Calculated properties

| formula | symmetry | system | method | theoretical minimum direct band gap [eV] |
|---|---|---|---|---|
| cubic CsPbCl3 | Pm-3m | - | HSE06 hybrid DFT | 2.840 |
| CN<sub>2</sub>Si | Pmn2<sub>1</sub>, #31 | biaxially strained by +2% in the (001) plane | r2SCAN meta-GGA | 2.285 |